{"formula": "monoclinic Rh4Si3As", "sg": "Pm", "xc": "r²SCAN", "electric field gradient V_zz at As [×10²¹ V/m²]": -9.74, "asymmetry parameter of the electric field gradient at As": 0.12, "magnitude of e²qQ/h at the As site [MHz]": 73.2, "highest ν_NQR(As) [MHz]": 36.7}
{"formula": "orthorhombic SrPa2N4", "sg": "Cmcm", "xc": "r²SCAN", "electric field gradient V_zz at Sr [×10²¹ V/m²]": 2.27, "asymmetry parameter of the electric field gradient at Sr": 0.48, "magnitude of e²qQ/h at the Sr site [MHz]": 16.8, "highest ν_NQR(Sr) [MHz]": 2.74, "electric field gradient V_zz at Pa [×10²¹ V/m²]": 47.2, "asymmetry parameter of the electric field gradient at Pa": 0.33}
{"formula": "hexagonal Y3NiAl3Sn2", "sg": "P-62m", "xc": "r²SCAN", "electric field gradient V_zz at Al [×10²¹ V/m²]": -1.70, "asymmetry parameter of the electric field gradient at Al": 0.69, "magnitude of e²qQ/h at the Al site [MHz]": 6.03, "highest ν_NQR(Al) [MHz]": 1.68, "electric field gradient V_zz at Sn [×10²¹ V/m²]": -15.8, "asymmetry parameter of the electric field gradient at Sn": 0.00}
{"formula": "K3LiCe3S8", "sg": "R-3m", "xc": "r2SCAN+rVV10", "electric field gradient V_zz at K [×10²¹ V/m²]": -1.58, "asymmetry parameter of the electric field gradient at K": 0.53, "magnitude of e²qQ/h at the K site [MHz]": 2.31, "highest ν_NQR(K) [MHz]": 1.21, "electric field gradient V_zz at Li [×10²¹ V/m²]": 0.04, "asymmetry parameter of the electric field gradient at Li": 0.00}
{"formula": "tetragonal Zr5Ni2Sb", "sg": "I4/mcm", "xc": "r²SCAN", "electric field gradient V_zz at Ni [×10²¹ V/m²]": -3.59, "asymmetry parameter of the electric field gradient at Ni": 0.53, "magnitude of e²qQ/h at the Ni site [MHz]": 14.1, "highest ν_NQR(Ni) [MHz]": 7.36, "electric field gradient V_zz at Sb [×10²¹ V/m²]": 2.91, "asymmetry parameter of the electric field gradient at Sb": 0.00}
{"formula": "Ag6Au5Ga", "sg": "C2/m", "xc": "r²SCAN", "electric field gradient V_zz at Ga [×10²¹ V/m²]": -0.80, "asymmetry parameter of the electric field gradient at Ga": 0.90, "magnitude of e²qQ/h at the Ga site [MHz]": 3.30, "highest ν_NQR(Ga) [MHz]": 1.86}
{"formula": "tetragonal Ba2CaPd4Sn3", "sg": "P-4m2", "xc": "r²SCAN", "electric field gradient V_zz at Ba [×10²¹ V/m²]": -4.77, "asymmetry parameter of the electric field gradient at Ba": 0.12, "magnitude of e²qQ/h at the Ba site [MHz]": 27.2, "highest ν_NQR(Ba) [MHz]": 13.7, "electric field gradient V_zz at Ca [×10²¹ V/m²]": 3.90, "asymmetry parameter of the electric field gradient at Ca": 0.00}
{"formula": "Sr2MgIr3Sn4", "sg": "P-4m2", "xc": "r²SCAN", "electric field gradient V_zz at Sr [×10²¹ V/m²]": 3.67, "asymmetry parameter of the electric field gradient at Sr": 0.27, "magnitude of e²qQ/h at the Sr site [MHz]": 27.1, "highest ν_NQR(Sr) [MHz]": 4.48, "electric field gradient V_zz at Mg [×10²¹ V/m²]": 0.45, "asymmetry parameter of the electric field gradient at Mg": 0.00}
{"formula": "orthorhombic FrAgPaSe3", "sg": "Cmcm", "xc": "r2SCAN+rVV10", "electric field gradient V_zz at Fr [×10²¹ V/m²]": 15.4, "asymmetry parameter of the electric field gradient at Fr": 0.20, "electric field gradient V_zz at Ag [×10²¹ V/m²]": -2.71, "asymmetry parameter of the electric field gradient at Ag": 0.54}
{"formula": "MgCN2", "sg": "I-42d", "xc": "r²SCAN", "electric field gradient V_zz at N [×10²¹ V/m²]": 1.89, "asymmetry parameter of the electric field gradient at N": 0.43, "magnitude of e²qQ/h at the N site [MHz]": 0.933, "highest ν_NQR(N) [MHz]": 0.801}
{"formula": "orthorhombic Sr2Ag3Ge", "sg": "Pmm2", "xc": "r²SCAN", "electric field gradient V_zz at Ge [×10²¹ V/m²]": 8.96, "asymmetry parameter of the electric field gradient at Ge": 0.47, "magnitude of e²qQ/h at the Ge site [MHz]": 42.5, "highest ν_NQR(Ge) [MHz]": 6.95}
{"formula": "cubic HfRh3B", "sg": "Pm-3m", "xc": "r²SCAN", "electric field gradient V_zz at Hf [×10²¹ V/m²]": 0.00, "electric field gradient V_zz at Rh [×10²¹ V/m²]": -3.39, "asymmetry parameter of the electric field gradient at Rh": 0.00, "electric field gradient V_zz at B [×10²¹ V/m²]": 0.00}
{"formula": "MnPdPt4As", "sg": "P4/mmm", "xc": "r²SCAN", "electric field gradient V_zz at Mn [×10²¹ V/m²]": -0.74, "asymmetry parameter of the electric field gradient at Mn": 0.00, "magnitude of e²qQ/h at the Mn site [MHz]": 5.92, "highest ν_NQR(Mn) [MHz]": 1.78, "electric field gradient V_zz at As [×10²¹ V/m²]": 2.65, "asymmetry parameter of the electric field gradient at As": 0.00}
{"formula": "cubic Cu3MgScSe4", "sg": "P-43m", "xc": "r²SCAN", "electric field gradient V_zz at Cu [×10²¹ V/m²]": 0.40, "asymmetry parameter of the electric field gradient at Cu": 0.00, "magnitude of e²qQ/h at the Cu site [MHz]": 2.13, "highest ν_NQR(Cu) [MHz]": 1.07, "electric field gradient V_zz at Mg [×10²¹ V/m²]": 0.00, "electric field gradient V_zz at Sc [×10²¹ V/m²]": 0.00}
{"formula": "monoclinic SrBe2MnF8", "sg": "C2/m", "xc": "r2SCAN+U", "electric field gradient V_zz at Sr [×10²¹ V/m²]": -9.07, "asymmetry parameter of the electric field gradient at Sr": 0.25, "magnitude of e²qQ/h at the Sr site [MHz]": 66.9, "highest ν_NQR(Sr) [MHz]": 11.1, "electric field gradient V_zz at Be [×10²¹ V/m²]": -0.153, "asymmetry parameter of the electric field gradient at Be": 0.18}
{"formula": "cubic Ca2Rh6B", "sg": "Fm-3m", "xc": "r²SCAN", "electric field gradient V_zz at Ca [×10²¹ V/m²]": 0.00, "electric field gradient V_zz at Rh [×10²¹ V/m²]": -6.03, "asymmetry parameter of the electric field gradient at Rh": 0.00, "electric field gradient V_zz at B [×10²¹ V/m²]": 0.00}